DFT results

rev-vdW-DF2 gives the reaction Ru(EtCp)(dmpd)* + H* → Ru(dmpd)* + EtCpH* on Ru(10-15) (EtCpH: 1-ethylcyclopentadiene, dmpd: 2,4-dimethylpentadienyl) (remark: this method missed its lab check; the path may rise further; the barrier may be far too high, as the path may not begin at the reactant's lowest pose; only an estimate, as no saddle converged) an activation barrier from the separately adsorbed reactants of 1.82 eV. RPBE//rev-vdW-DF2 gives the elementary step MoCl4* + Zn* → MoCl3* + ZnCl* on Mo(110) (remark: only an estimate, as no saddle converged) an activation barrier from the separately adsorbed reactants of 0.76 eV. RPBE//rev-vdW-DF2 gives the elementary step CH3* + O* → CH2* + OH* on Ir(111) an activation barrier from the separately adsorbed reactants of 1.45 eV.